Computed values

With rev-vdW-DF2, we obtain for an ordered monolayer of the carboxylic acid C12H25NO2 (R-COOH → RCOO* + H*, R = 11-aminoundecyl, H* on a surface anion) on clean wz-ZnO(10-10) surface (4.47 molecules/nm², 3 per cell) (remark: this kind of calculation missed its lab check) a monolayer thickness (top atom of the uncoated surface to top atom of the molecules, excluding H) of 14.6 Å.